[DFT-r2SCAN] Zn₂HgSSe₂(100) in I-4m2, 6.0 Å film: computed lowest direct bandgap = 1.497 eV
[DFT-r2SCAN] thortveitite (Sc₂Si₂O₇), As on the Si site (AsSi), 1 in 8: net μ_spin per cell = 1 μB, largest atomic spin magnetic moment = 0.176 μB